Relaxed structures from a DFT study of Rh(MeCp) adsorbed on Rh(211) precovered with 5.6 O per nm²

They can include metastable forms and reference structures, such as a clean host or a free molecule. Learned potentials proposed many of the starting structures, and made any amorphous part.

A slab (C6H7O6Rh73), relaxed in rev-vdW-DF2 with the first 36 atoms held:
92
Lattice="10.4379 0 0 -2.0876 10.227 0 0 0 25" pbc="T T F"
Rh 9.394 0.852 6
Rh 7.307 2.557 6
Rh 5.219 4.261 6
Rh 3.131 5.966 6
Rh 1.044 7.67 6
Rh -1.044 9.375 6
Rh 3.479 0 6.778
Rh 1.392 1.704 6.778
Rh -0.696 3.409 6.778
Rh 7.654 5.114 6.778
Rh 5.567 6.818 6.778
Rh 3.479 8.523 6.778
Rh 5.915 0.852 7.556
Rh 3.827 2.557 7.556
Rh 1.74 4.261 7.556
Rh -0.348 5.966 7.556
Rh 8.002 7.67 7.556
Rh 5.915 9.375 7.556
Rh 0 0 8.334
Rh 8.35 1.704 8.334
Rh 6.263 3.409 8.334
Rh 4.175 5.114 8.334
Rh 2.088 6.818 8.334
Rh 0 8.523 8.334
Rh 2.436 0.852 9.112
Rh 0.348 2.557 9.112
Rh 8.698 4.261 9.112
Rh 6.611 5.966 9.112
Rh 4.523 7.67 9.112
Rh 2.436 9.375 9.112
Rh 6.959 0 9.89
Rh 4.871 1.704 9.89
Rh 2.783 3.409 9.89
Rh 0.696 5.114 9.89
Rh -1.392 6.818 9.89
Rh 6.959 8.523 9.89
Rh 9.383 0.85 10.627
Rh 5.215 4.239 10.638
Rh 3.116 5.955 10.643
Rh 1.027 7.661 10.636
Rh -1.05 9.36 10.632
Rh 7.293 2.541 10.711
Rh 1.386 1.697 11.393
Rh 9.718 3.382 11.446
Rh 5.559 6.801 11.403
Rh 3.455 8.504 11.402
Rh 1.381 10.206 11.4
Rh 7.632 5.082 11.453
Rh 5.91 0.844 12.159
Rh 3.829 2.549 12.191
Rh 1.748 4.263 12.159
Rh -0.335 5.973 12.168
Rh 8.011 7.682 12.163
Rh 5.906 9.376 12.192
Rh 0.057 0 12.934
Rh 4.168 5.18 12.98
Rh 2.06 6.802 13.042
Rh -0.02 8.5 13.014
Rh 8.4 1.684 13.115
Rh 6.226 3.457 13.116
Rh 2.42 0.798 13.661
Rh 0.415 2.514 13.726
Rh 6.589 6.041 13.745
Rh 4.478 7.655 13.679
Rh 2.372 9.315 13.72
Rh 8.68 4.228 13.779
Rh 0.726 5.117 14.532
Rh -1.347 6.848 14.516
Rh 4.825 1.567 14.607
Rh 2.979 3.45 14.592
Rh 7 8.726 14.57
Rh 4.78 10.166 14.59
O 8.718 0.448 14.813
O 4.993 3.466 14.824
Rh 3.099 6.095 15.334
O 1.192 3.304 15.363
O 9.383 5.083 15.421
O 7.277 6.988 15.375
O 3.004 10.051 15.451
H 1.346 8.913 16.733
H 4.101 8.435 16.828
H 5.605 6.177 16.871
C 4.529 6.232 17.018
C 3.732 7.424 16.977
H 0.26 7.516 16.988
C 2.352 7.071 17.191
H 3.945 4.088 17.342
C 3.649 5.131 17.259
C 1.192 7.998 17.319
C 2.314 5.643 17.355
H 1.416 5.051 17.525
H 1.066 8.287 18.377

A slab (C6H7O6Rh73), relaxed in rev-vdW-DF2 with the first 36 atoms held:
92
Lattice="10.4379 0 0 -2.0876 10.227 0 0 0 25" pbc="T T F"
Rh 9.394 0.852 6
Rh 7.307 2.557 6
Rh 5.219 4.261 6
Rh 3.131 5.966 6
Rh 1.044 7.67 6
Rh -1.044 9.375 6
Rh 3.479 0 6.778
Rh 1.392 1.704 6.778
Rh -0.696 3.409 6.778
Rh 7.654 5.114 6.778
Rh 5.567 6.818 6.778
Rh 3.479 8.523 6.778
Rh 5.915 0.852 7.556
Rh 3.827 2.557 7.556
Rh 1.74 4.261 7.556
Rh -0.348 5.966 7.556
Rh 8.002 7.67 7.556
Rh 5.915 9.375 7.556
Rh 0 0 8.334
Rh 8.35 1.704 8.334
Rh 6.263 3.409 8.334
Rh 4.175 5.114 8.334
Rh 2.088 6.818 8.334
Rh 0 8.523 8.334
Rh 2.436 0.852 9.112
Rh 0.348 2.557 9.112
Rh 8.698 4.261 9.112
Rh 6.611 5.966 9.112
Rh 4.523 7.67 9.112
Rh 2.436 9.375 9.112
Rh 6.959 0 9.89
Rh 4.871 1.704 9.89
Rh 2.783 3.409 9.89
Rh 0.696 5.114 9.89
Rh -1.392 6.818 9.89
Rh 6.959 8.523 9.89
Rh 9.382 0.84 10.634
Rh 5.232 4.257 10.641
Rh 3.119 5.951 10.65
Rh -1.029 9.38 10.618
Rh 7.307 2.525 10.673
Rh 1.04 7.643 10.685
Rh 1.385 1.714 11.425
Rh 9.722 3.39 11.39
Rh 7.64 5.096 11.442
Rh 5.554 6.814 11.441
Rh 3.459 8.505 11.395
Rh 1.382 10.21 11.435
Rh 5.873 0.87 12.187
Rh 3.819 2.588 12.151
Rh 1.743 4.245 12.17
Rh -0.387 5.979 12.184
Rh 7.997 7.707 12.174
Rh 5.915 9.36 12.17
Rh 0.07 0.018 12.923
Rh 6.264 3.388 13.047
Rh 4.265 5.119 12.998
Rh -0.006 8.525 13.006
Rh 8.351 1.632 13.075
Rh 2.105 6.721 13.092
Rh 2.389 0.837 13.735
Rh 0.322 2.548 13.737
Rh 8.65 4.216 13.734
Rh 2.366 9.312 13.74
Rh 6.596 5.974 13.781
Rh 4.503 7.678 13.753
Rh 4.81 1.736 14.466
Rh -1.361 6.894 14.46
Rh 6.776 0.003 14.569
Rh 2.799 3.664 14.625
Rh 0.515 5.097 14.573
Rh 7.045 8.906 14.629
O 8.609 0.59 14.835
O 2.348 5.636 14.842
O -0.606 3.608 15.215
O 3.565 8.739 15.214
O 3.029 1.822 15.344
O 7.345 7.115 15.302
Rh 5.376 4.194 15.36
H 8.239 2.528 16.736
H 7.678 5.27 16.847
H 5.365 6.699 16.903
C 6.681 4.867 17.005
C 5.459 5.625 17.046
H 6.906 1.404 17.121
C 6.375 3.482 17.23
C 4.388 4.714 17.284
C 7.358 2.374 17.375
C 4.946 3.395 17.378
H 3.336 4.977 17.353
H 4.383 2.478 17.539
H 7.701 2.325 18.423

A slab (C6H7O6Rh73), relaxed in rev-vdW-DF2 with the first 36 atoms held:
92
Lattice="10.4379 0 0 -2.0876 10.227 0 0 0 25" pbc="T T F"
Rh 9.394 0.852 6
Rh 7.307 2.557 6
Rh 5.219 4.261 6
Rh 3.131 5.966 6
Rh 1.044 7.67 6
Rh -1.044 9.375 6
Rh 3.479 0 6.778
Rh 1.392 1.704 6.778
Rh -0.696 3.409 6.778
Rh 7.654 5.114 6.778
Rh 5.567 6.818 6.778
Rh 3.479 8.523 6.778
Rh 5.915 0.852 7.556
Rh 3.827 2.557 7.556
Rh 1.74 4.261 7.556
Rh -0.348 5.966 7.556
Rh 8.002 7.67 7.556
Rh 5.915 9.375 7.556
Rh 0 0 8.334
Rh 8.35 1.704 8.334
Rh 6.263 3.409 8.334
Rh 4.175 5.114 8.334
Rh 2.088 6.818 8.334
Rh 0 8.523 8.334
Rh 2.436 0.852 9.112
Rh 0.348 2.557 9.112
Rh 8.698 4.261 9.112
Rh 6.611 5.966 9.112
Rh 4.523 7.67 9.112
Rh 2.436 9.375 9.112
Rh 6.959 0 9.89
Rh 4.871 1.704 9.89
Rh 2.783 3.409 9.89
Rh 0.696 5.114 9.89
Rh -1.392 6.818 9.89
Rh 6.959 8.523 9.89
Rh 9.389 0.844 10.627
Rh 7.296 2.555 10.635
Rh 5.214 4.247 10.64
Rh 1.026 7.669 10.643
Rh 3.118 5.952 10.655
Rh -1.063 9.369 10.68
Rh 1.379 1.676 11.432
Rh 9.738 3.403 11.41
Rh 7.646 5.103 11.425
Rh 5.551 6.791 11.411
Rh 3.46 8.505 11.408
Rh 1.381 10.212 11.43
Rh 5.923 0.853 12.167
Rh 3.84 2.57 12.167
Rh 1.75 4.266 12.158
Rh -0.33 5.979 12.168
Rh 8.016 7.657 12.166
Rh 5.907 9.357 12.188
Rh 8.329 1.76 12.935
Rh 6.243 3.398 13.024
Rh 10.411 0.022 13.076
Rh 4.164 5.094 13.067
Rh 2.064 6.816 13.078
Rh 0.003 8.505 13.059
Rh 0.328 2.545 13.72
Rh 8.645 4.204 13.747
Rh 6.557 5.911 13.738
Rh 4.497 7.632 13.689
Rh 2.441 9.32 13.74
Rh 2.413 0.791 13.76
Rh 4.933 1.726 14.502
Rh 2.819 3.399 14.548
Rh 0.713 5.111 14.542
Rh -1.379 6.805 14.525
Rh 7.154 0.076 14.565
Rh 6.965 8.467 14.572
O 9.129 0.162 14.78
Rh 3.141 5.989 15.336
O 3.297 10.179 15.335
O 3.16 1.635 15.398
O 1.016 3.334 15.409
O 9.369 5.062 15.396
O 7.23 6.758 15.413
H 1.611 9.024 16.695
H 0.41 7.708 16.828
H 4.283 8.323 16.758
H 5.63 5.967 16.888
C 3.845 7.343 16.934
C 4.558 6.098 17.022
C 2.445 7.095 17.151
C 1.353 8.105 17.236
C 3.603 5.068 17.291
H 3.817 4.009 17.414
C 2.305 5.677 17.355
H 1.368 5.155 17.534
H 1.176 8.371 18.293

A slab (C6H7O6Rh73), relaxed in rev-vdW-DF2 with the first 36 atoms held:
92
Lattice="10.4379 0 0 -2.0876 10.227 0 0 0 25" pbc="T T F"
Rh 9.394 0.852 6
Rh 7.307 2.557 6
Rh 5.219 4.261 6
Rh 3.131 5.966 6
Rh 1.044 7.67 6
Rh -1.044 9.375 6
Rh 3.479 0 6.778
Rh 1.392 1.704 6.778
Rh -0.696 3.409 6.778
Rh 7.654 5.114 6.778
Rh 5.567 6.818 6.778
Rh 3.479 8.523 6.778
Rh 5.915 0.852 7.556
Rh 3.827 2.557 7.556
Rh 1.74 4.261 7.556
Rh -0.348 5.966 7.556
Rh 8.002 7.67 7.556
Rh 5.915 9.375 7.556
Rh 0 0 8.334
Rh 8.35 1.704 8.334
Rh 6.263 3.409 8.334
Rh 4.175 5.114 8.334
Rh 2.088 6.818 8.334
Rh 0 8.523 8.334
Rh 2.436 0.852 9.112
Rh 0.348 2.557 9.112
Rh 8.698 4.261 9.112
Rh 6.611 5.966 9.112
Rh 4.523 7.67 9.112
Rh 2.436 9.375 9.112
Rh 6.959 0 9.89
Rh 4.871 1.704 9.89
Rh 2.783 3.409 9.89
Rh 0.696 5.114 9.89
Rh -1.392 6.818 9.89
Rh 6.959 8.523 9.89
Rh 9.385 0.845 10.625
Rh 5.228 4.248 10.649
Rh 3.122 5.958 10.646
Rh 1.032 7.666 10.641
Rh -1.038 9.374 10.632
Rh 7.3 2.543 10.695
Rh 1.38 1.701 11.423
Rh 9.723 3.394 11.411
Rh 7.652 5.098 11.427
Rh 5.568 6.798 11.425
Rh 3.466 8.511 11.398
Rh 1.376 10.214 11.43
Rh 5.888 0.862 12.17
Rh 3.844 2.576 12.162
Rh 1.756 4.265 12.16
Rh -0.351 5.975 12.182
Rh 8 7.676 12.17
Rh 5.903 9.344 12.189
Rh 0.057 0.002 12.935
Rh 8.377 1.617 13.037
Rh 4.17 5.13 13.023
Rh -0.004 8.52 13.006
Rh 6.213 3.367 13.115
Rh 2.074 6.818 13.052
Rh 0.343 2.577 13.733
Rh 4.481 7.628 13.707
Rh 2.374 9.303 13.739
Rh 2.362 0.826 13.755
Rh 6.585 5.996 13.831
Rh 8.69 4.214 13.861
Rh 2.803 3.418 14.447
Rh 0.666 5.108 14.448
Rh -1.304 6.884 14.476
Rh 4.778 1.631 14.564
Rh 6.985 8.732 14.581
Rh 4.781 10.221 14.569
O 6.893 4.238 14.741
O 8.726 0.461 14.784
O -0.409 3.624 15.266
Rh 3.068 5.908 15.308
O 2.961 1.746 15.444
O 7.444 7.052 15.416
O 3.062 10.071 15.445
H 1.265 8.718 16.704
H 5.607 6.145 16.808
H 4.003 8.341 16.767
H 0.223 7.286 16.931
C 3.682 7.315 16.927
C 4.53 6.155 16.965
C 3.706 5.019 17.23
C 2.326 6.907 17.163
H 4.045 3.99 17.32
C 2.349 5.476 17.337
C 1.135 7.795 17.284
H 1.48 4.851 17.535
H 0.978 8.072 18.34

A slab (C6H7O6Rh73), relaxed in rev-vdW-DF2 with the first 36 atoms held:
92
Lattice="10.4379 0 0 -2.0876 10.227 0 0 0 25" pbc="T T F"
Rh 9.394 0.852 6
Rh 7.307 2.557 6
Rh 5.219 4.261 6
Rh 3.131 5.966 6
Rh 1.044 7.67 6
Rh -1.044 9.375 6
Rh 3.479 0 6.778
Rh 1.392 1.704 6.778
Rh -0.696 3.409 6.778
Rh 7.654 5.114 6.778
Rh 5.567 6.818 6.778
Rh 3.479 8.523 6.778
Rh 5.915 0.852 7.556
Rh 3.827 2.557 7.556
Rh 1.74 4.261 7.556
Rh -0.348 5.966 7.556
Rh 8.002 7.67 7.556
Rh 5.915 9.375 7.556
Rh 0 0 8.334
Rh 8.35 1.704 8.334
Rh 6.263 3.409 8.334
Rh 4.175 5.114 8.334
Rh 2.088 6.818 8.334
Rh 0 8.523 8.334
Rh 2.436 0.852 9.112
Rh 0.348 2.557 9.112
Rh 8.698 4.261 9.112
Rh 6.611 5.966 9.112
Rh 4.523 7.67 9.112
Rh 2.436 9.375 9.112
Rh 6.959 0 9.89
Rh 4.871 1.704 9.89
Rh 2.783 3.409 9.89
Rh 0.696 5.114 9.89
Rh -1.392 6.818 9.89
Rh 6.959 8.523 9.89
Rh 9.388 0.842 10.65
Rh 5.218 4.263 10.648
Rh 1.046 7.655 10.618
Rh -1.042 9.386 10.617
Rh 7.306 2.523 10.684
Rh 3.108 5.964 10.678
Rh 1.384 1.721 11.381
Rh 9.728 3.391 11.423
Rh 7.653 5.099 11.439
Rh 5.558 6.821 11.436
Rh 3.473 8.507 11.401
Rh 1.397 10.219 11.401
Rh 5.875 0.87 12.197
Rh 3.837 2.568 12.214
Rh 1.758 4.234 12.201
Rh -0.367 5.968 12.162
Rh 8.01 7.68 12.184
Rh 5.922 9.358 12.179
Rh 0.007 8.532 12.873
Rh 6.314 3.408 13
Rh 4.181 5.162 12.994
Rh -2.03 10.206 12.978
Rh 8.315 1.616 13.111
Rh 2.01 6.791 13.093
Rh 2.485 0.847 13.681
Rh 2.377 9.391 13.722
Rh 0.36 2.522 13.812
Rh 8.666 4.199 13.777
Rh 6.606 5.959 13.788
Rh 4.452 7.623 13.766
Rh 0.638 5.015 14.546
Rh 4.823 1.688 14.63
Rh 2.808 3.45 14.567
Rh -1.187 7.003 14.591
Rh 6.996 8.749 14.607
Rh 4.704 10.156 14.57
O 0.797 0.76 14.681
O 0.803 6.926 14.824
O 8.598 0.46 14.864
Rh 5.232 4.238 15.144
O 3.536 8.702 15.205
O -0.545 3.611 15.253
O 7.433 6.978 15.296
H 0.45 9.81 16.328
C 3.693 1.404 16.538
C 2.648 2.458 16.486
H 1.591 2.226 16.636
C 4.937 2.065 16.825
C 3.258 3.714 16.808
H 2.133 9.554 16.86
C 1.268 10.224 16.937
C 4.69 3.499 17.008
H 2.725 4.607 17.131
H 5.823 1.56 17.211
H 5.295 4.12 17.679
H 3.011 0.006 17.988
